r²SCAN+U predicts that NaCeP₂O₇ in #62 has an effective mass of holes in the b direction of 37 mₑ.
DFT (r2SCAN) predicts that Sc₂Pd₃Zn₄ in #12 has a density of electronic states at ε_F of 0.29 per eV per atom.
DFT (r2SCAN) gives CaPdGaGe2 in I4mm a 4d orbital population per Pd atom (occupied states) of 9.3, a Pd 4d-band center vs. E_F (occupied states) of -3.90 eV, a 4s orbital population per Ga atom (occupied states) of 1.3, a Ga 4s-band center vs. E_F (occupied states) of -6.35 eV, a 4p orbital population per Ga atom (occupied states) of 2.3 and a Ga 4p-band center vs. E_F (occupied states) of -3.51 eV.
DFT (r2SCAN) gives Fe₂Pd₉Ag in #123 (remark: metallic, and in good metals electrons carry most of the heat) a B/G of 2.99, a longitudinal speed of sound of 4.78 km s⁻¹, a shear wave velocity of 2.30 km s⁻¹, an average sound speed v_avg of 2.59 km s⁻¹, a Debye temp. of 314 K and a κ_L,min of 0.87 W/m-K.